Simulation summary

| crystal | system | functional | remark | result |
|---|---|---|---|---|
| CaF2(111) | reaction Ca* + 2 F* + 2 C2H6(g) → Ca vacancy + Ca(C2H5)2(g) + 2 HF(g) at a top Ca atom (originally bonded to 7 F), 1.52 nm² cell | r2SCAN+rVV10 | this method missed its lab check on which materials etch | ΔE_rxn per atom removed (overall reaction) 12.35 eV |
| (001)-oriented freestanding β-Ga2O3 (C2/m) film 3 cation layers thick | indexed on a 12.2 × 3.0 × 5.8 Å cell, bare | r2SCAN+rVV10 | this method missed its lab check; it may have no barrier to the lower form; only metastable | deviation of the cation interplanar spacing d_1,2 from its bulk value (planes indexed from the higher-vacuum-level surface) 0.8 %; deviation of the cation interplanar spacing d_2,3 from its bulk value (planes indexed from the higher-vacuum-level surface) 1.0 % |
| reaction 1/2 [ScBr3]2(g) + 4 SiH4(g) → ScSi(s) + 3 SiH3Br(g) + 7/2 H2(g) | - | CCSD(T) with measured sublimation enthalpies and rev-vdW-DF2's formation energy of the solid | - | ΔH(298 K) of reaction 1.24 eV |
| alpha-cristobalite SiO2 (101) surface carrying 4.9 × 10¹⁴ single silanols/cm² | band of the O-H stretch of hydrogen-bonded OH bonded to Si (the higher in wavenumber of 2 such; one mode per cell) at the reacting site before the step Sn-O-H* + HfCl4 → Sn-O-HfCl3* + HCl (earlier: SnCl4 binds at O-H and loses Cl as HCl, then H2O replaces the grafted group's Cl with OH, releasing HCl (three times)), 1.6 nm² cell | r2SCAN+rVV10 | not checked against measurements | out-of-plane IR intensity per cell 300 km/mol |
| gas-phase dissociation SiF3(iPr-amd)⁺ → SiF3 + iPr-amd⁺ (rearranged) | iPr-amd: N,N'-diisopropylacetamidinato | ωB97M-V//ωB97X-D3(BJ) | not checked against measurements | D(0 K) 2.14 eV |
| bare MgO(100) | O atom (bonded to C; O-C 1.15 Å) of intact adsorbed Mo(CO)6, coverage 0.71 per nm² | r2SCAN ΔSCF on r2SCAN+rVV10 geometries | not checked against measurements; a bond of the surface opens | shift in O 1s binding energy from O bonded to C in gaseous hexacarbonylmolybdenum -2.47 eV; initial-state part of the O 1s shift (relative to O bonded to C in gaseous hexacarbonylmolybdenum) -1.58 eV; final-state (screening) part of the O 1s shift (relative to O bonded to C in gaseous hexacarbonylmolybdenum) -0.89 eV |
| GaP | Cd replacing Ga, with the pure elements as reservoirs | HSE | not checked against measurements | defect formation enthalpy with the Fermi energy at midgap 1.15 eV; favored charge state for the Fermi level at the gap center -1 e; E_f(q = 0, E_F = E_VBM) 2.03 eV; E_f(q = -1, E_F = E_VBM) 2.28 eV |
| m-O2Zr | Zr self-interstitial, net spin 1 μB at charge +3 and 0 μB at charge +2 | HISS | such values missed their lab check | Franck–Condon shift d_FC in charge state +3, from the geometry of charge state +2 0.87 eV; Huang–Rhys factor S for relaxation in charge state +3 from the geometry of charge state +2 21; accepting-mode phonon energy ħΩ for charge state +3, along the +3/+2 configuration coordinate 34 meV; Franck–Condon shift d_FC in charge state +2, from the geometry of charge state +3 0.75 eV; Huang–Rhys factor S for relaxation in charge state +2 from the geometry of charge state +3 19; accepting-mode phonon energy ħΩ for charge state +2, along the +3/+2 configuration coordinate 31 meV |
| perovskite BaZrO3 with 2 Ta for Zr and 1 Ba vacancy in 8 formula units | lowest arrangement found, stress-free, space group R-3m, pseudocubic axes a ≤ b ≤ c, single domain at 0 K and fixed strain | GGA-PBEsol | the same calculation in r2SCAN+rVV10 missed its lab check | minimum eigenvalue of the total (electronic + ionic) dielectric tensor 62.0; middle eigenvalue of the static dielectric tensor 62.0; highest principal value of the static permittivity tensor 79.2 |
| amorphous In-Zn oxide (In:Zn = 2:1) | O atom (bonded to 2 In and 2 Zn; to 2 In and 1 Zn without the defect; 2.94 Å from the defect) at interstitial H (charge -1; as H on metal; nearest metals Zn at 1.6 Å, Zn at 1.8 Å, Zn at 2.9 Å, In at 2.9 Å and In at 3.1 Å) | r²SCAN | such values missed their lab check; a learned potential made the glass; usually not the lowest form at this charge | ¹⁷O QCC (C_Q) 3.58 MHz; quadrupolar asymmetry parameter η_Q 0.71 |
| one Re atom on suspended single-layer 1T-PtS2 with a closest-spaced pair of V_S, one per face | - | HSE06+rVV10 on r2SCAN+rVV10 geometries | the same calculation in r2SCAN+rVV10 missed its lab check; the empty opening is metastable; a lower state that displaces an atom of the sheet isn't counted | E_b at the lowest-energy site, relative to the free atom (positive = bound) 5.57 eV |
| H_i near the a-La2O3/a-HfO2 interface | 5.2 Å into the amorphous HfO2 from interface 1, bonded to 1 O at charge +1, bonded to 3 Hf at charge -1 | HSE | one site in one model; one charge is only metastable; the H stays a proton, with its electrons on the stack's own atoms; this method missed its lab check; includes rebonding | ε_vert(0→+1) − E_VBM(a-La2O3) 3.10 eV; E_rel (q: 0 → +1, after the vertical transition) 1.67 eV; ΔQ (+1/0) 16.2 amu^½ Å |